Simulation summary

Formula, Space group, Functional, Enthalpy of formation [eV per atom]
Si3Ge2Sn, "P3m1, no. 156", PBEsol, 0.09